Computed values

- an O vacancy near the interface of amorphous SiO2 on rutile SnO2(101), 1.9 Å into the rutile SnO2 from interface 1, total charge 0, reaction: the O vacancy + H2 → 2 H on its cations: HISS + transition-state theory with a kT/h prefactor (remark: one path at one site in one model; the H2 is bound to the site; not checked against measurements) log10(k$_{rev}$/s⁻¹) with zero-point energy correction at 125 °C -8.9, log10(k$_{rev}$/s⁻¹) with zero-point energy correction at 400 °C 0.3
- regular Al–O bond, near-interface, Al$_{2}$O$_{3}$ on In$_{0.5}$Ga$_{0.5}$As(001) with As termination, 1.0 Å into the amorphous Al2O3 from interface 1, the upper As-terminated (001) face of In0.5Ga0.5As against Al2O3, total charge 0, reaction: Al-O + HCl → Al-Cl + H-O: HSE06 + transition-state theory with a kT/h prefactor (remark: one path at one site in one model; the bonds that change differ from those named; an end point may not be fully relaxed; more than one step, with one saddle converged; not checked against measurements) log10(k$_{rev}$/s⁻¹) with zero-point energy correction at 125 °C -10.3, log10(k$_{rev}$/s⁻¹) with zero-point energy correction at 400 °C -0.6
- a Si dangling bond (backed by three Si) near the interface of HfO2 on Si(001), 0.6 Å into the Si from interface 1, the upper (001) face of Si against HfO2, total charge 0, reaction: Si• + HCl → Si-Cl + H: r²SCAN+rVV10 + transition-state theory with a kT/h prefactor (remark: one path at one site in one model; the bonds that change differ from those named; the released atom ends up bonded, not free; more than one step, with one saddle converged; not checked against measurements) log10(k$_{rev}$/s⁻¹) with zero-point energy correction at 125 °C -3.6, log10(k$_{rev}$/s⁻¹) with zero-point energy correction at 400 °C 3.4
- regular Si-O bond near the interface of HfO2/nitrided SiO2 on Si(001), 1.4 Å into the amorphous SiO2 from interface 2, the first interface of SiO2 with HfO2, total charge 0, reaction: Si-O + H2O → Si-OH + H-O: HSE06 + transition-state theory with a kT/h prefactor (remark: one path at one site in one model; not checked against measurements) log10(k$_{rev}$/s⁻¹) with zero-point energy correction at 125 °C 7.3, log10(k$_{rev}$/s⁻¹) with zero-point energy correction at 400 °C 9.8
- Si DB with three O nearest neighbours near the interface of SiO$_{2}$/4H-SiC, polar faces, 4.6 Å into the amorphous SiO2 from interface 1, the Si face, (0001), of 4H-SiC against SiO2, total charge 0, reaction: Si-H + H2S → Si-SH + H2: HISS + transition-state theory with a kT/h prefactor (remark: one path at one site in one model; an end point may not be fully relaxed; the path dips below its end; the products have a lower arrangement; not checked against measurements) log10(k$_{rev}$/s⁻¹) with zero-point energy correction at 125 °C -17.8, log10(k$_{rev}$/s⁻¹) with zero-point energy correction at 400 °C -5.0
- germanium dangling bond with two Ge neighbors and one O neighbor, near the interface between Ge(001) and Al$_{2}$O$_{3}$, 0.9 Å into the Ge from interface 1, the upper (001) face of Ge against Al2O3, total charge -1, reaction: Ge-H + H in a bond of the channel → bare Ge + H2: HISS + transition-state theory with a kT/h prefactor (remark: one path at one site in one model; not checked against measurements) log10(k$_{rev}$/s⁻¹) with zero-point energy correction at 125 °C -8.0, log10(k$_{rev}$/s⁻¹) with zero-point energy correction at 400 °C 0.8
- a Si dangling bond (backed by three O) near the interface of nitrided SiO2 on Si0.75Ge0.25(110) strained to Si, 6.1 Å into the amorphous SiO2 from interface 1, total charge 0, reaction: Si• + H2O → Si-OH + H: HISS + transition-state theory with a kT/h prefactor (remark: one path at one site in one model; the bonds that change differ from those named; only one step of a longer route, starting from an intermediate; the products have a lower arrangement; not checked against measurements) log10(k$_{rev}$/s⁻¹) with zero-point energy correction at 125 °C -1.1, log10(k$_{rev}$/s⁻¹) with zero-point energy correction at 400 °C 4.8
- an O vacancy near the interface of amorphous HfO2 on amorphous SiO2 (model 2), 1.2 Å into the amorphous SiO2 from interface 1, total charge 0, reaction: Si-Si + HF → Si-F + H-Si: HSE06 + transition-state theory with a kT/h prefactor (remark: one path at one site in one model; an end point may not be fully relaxed; may include a change elsewhere in the stack; the products have a lower arrangement; not checked against measurements) log10(k$_{rev}$/s⁻¹) with zero-point energy correction at 125 °C -10.7, log10(k$_{rev}$/s⁻¹) with zero-point energy correction at 400 °C -0.8
- O-vacancy defect near the GeO$_{2}$/Ge(001) interface, structure 2, 1.5 Å into the Ge from interface 1, total charge 0, reaction: Ge-Ge + H2 → Ge-H + H-Ge: r²SCAN+rVV10 + transition-state theory with a kT/h prefactor (remark: one path at one site in one model; the products have a lower arrangement; not checked against measurements) log10(k$_{rev}$/s⁻¹) with zero-point energy correction at 125 °C -2.2, log10(k$_{rev}$/s⁻¹) with zero-point energy correction at 400 °C 4.2
- near-interface Ga dangling bond backed by three As, HfO$_{2}$ on GaAs(110), 1.0 Å into the GaAs from interface 1, the upper (110) face of GaAs against HfO2, total charge +1, reaction: Ga-H → bare Ga + H in a nearby bond: HSE06 + transition-state theory with a kT/h prefactor (remark: one path at one site in one model; the bonds that change differ from those named; not checked against measurements) log10(k$_{rev}$/s⁻¹) with zero-point energy correction at 125 °C 9.7, log10(k$_{rev}$/s⁻¹) with zero-point energy correction at 400 °C 11.2
- a Ge dangling bond (backed by two Ge and one Si) near the interface of SiO2 on relaxed Si0.25Ge0.75(001), 0.5 Å into the Si0.25Ge0.75 from interface 2, total charge 0, reaction: Ge-H + HF → Ge-F + H2: r²SCAN+rVV10 + transition-state theory with a kT/h prefactor (remark: one path at one site in one model; the products have a lower arrangement; not checked against measurements) log10(k$_{rev}$/s⁻¹) with zero-point energy correction at 125 °C 0.4, log10(k$_{rev}$/s⁻¹) with zero-point energy correction at 400 °C 5.7
- an O dangling bond (backed by one Si) near the interface of SiO2 on Si0.5Ge0.5(001) strained to Si, 5.3 Å into the amorphous SiO2 from interface 1, total charge 0, reaction: O-H + H′2 → O-H′ + HH′: HISS + transition-state theory with a kT/h prefactor (remark: one path at one site in one model; the products have a lower arrangement; the same calculation in HSE06 missed its lab check) log10(k$_{rev}$/s⁻¹) with zero-point energy correction at 125 °C -25.9, log10(k$_{rev}$/s⁻¹) with zero-point energy correction at 400 °C -9.8